formula & case & theory & bond length Zr-Cl [Å] & shortest bond length Zr-Cu (to the surface) [Å] & longest bond length Zr-Cu (to the surface) [Å] & height above the adsorbate-free surface's top heavy atom [Å] \\
\hline
pristine copper (100) substrate & Zr atom (bonded to 4 Cl, and to 5 Cu of the surface) of intact adsorbed ZrCl4, surface coverage 0.99 nm⁻² & r²SCAN+rVV10 & 2.48 & 2.42 & 3.21 & 2.1 \\